Computed values

We ran GGA-PBE on a C substitutional on B (C_B) in AlB2-type MnB2 (1-in-16 replacement) and found that its unit-cell parameter a is 2.972 Å, its length of lattice vector c is 3.011 Å, its ⟨d_NN⟩ (dopant site, 3-fold coordination) is 1.641 Å and its change in cell volume per atom is 0.166 %.
We ran DFT-LDA on a freestanding sheet of rhombohedral MoPBr in R3m, no. 160 (4-layer stack) and found that its density of states within about 0.2 eV of the Fermi energy is 0.367 states/eV per atom.
When monoclinic HfTiSi2 in P2_1/m, no. 11 is calculated with r²SCAN (remark: doubtful: it includes the strain energy of another functional's geometry), the enthalpy of formation is -0.80 eV/atom.
When orthorhombic InAlPAs in Pmm2, no. 25 is calculated with GGA-PBEsol, the arithmetic mean of the Voigt and Reuss shear moduli is 34.82 GPa, the VRH Young's modulus is 89.57 GPa, the VRH Poisson's ratio is 0.286, the longitudinal wave velocity of the polycrystalline aggregate is 5.211 km/s, the transverse wave speed c_T in a polycrystalline solid is 2.853 km/s and the θ_D^el is 328.2 K.
We ran GGA-PBEsol on the orthorhombic InScN2 (010) surface in Pna2_1, no. 33 (film 7.0 angstroms in thickness) and found that its specific surface energy is 1.52 J m⁻².
When tetragonal LaPd2Ge2 in I4/mmm, no. 139 is calculated with GGA-PBE, the density of states within about 0.4 eV of the Fermi energy is 0.594 states/eV per atom.
When the orthorhombic SrZnO2 (001) surface in Pnma, no. 62 (film 11.3 angstroms in thickness) is calculated with PET-OMat-S+D3(BJ) (machine-learned potential), the specific surface energy is 1.22 J m⁻².
We ran GGA-PBEsol on the monoclinic HfZrS4 (010) surface in P2_1/c, no. 14 (film 12.5 angstroms in thickness) and found that its specific surface energy is 0.55 J m⁻².
When the trigonal LaYO3 (11-20) surface in P3m1, no. 156 (film 7.6 angstroms in thickness) is calculated with GGA-PBEsol, the specific surface energy is 1.15 J m⁻².
When cubic Al3BAs4 in P-43m, no. 215 is calculated with r²SCAN, the average volume per atom is 20.5 Å³/atom.
We ran GGA-PBEsol on O substituting for N (site 4 of 8) in Ge3Si3N8 in Pm (6.25% O) and found that its calculated largest spacing between adjacent energy levels near the Fermi level is 1.712 eV and its calculated E_LUMO − E_HOMO is 0.101 eV.
When tetragonal CuIn2O4 in I4_1/amd, no. 141 is calculated with GGA-PBEsol, the density of states within about 0.4 eV of the Fermi energy is 0.528 states/eV per atom, the spin polarization near the Fermi level is -68.62 % and the largest local spin magnetic moment μ_spin is 0.594 μ_B.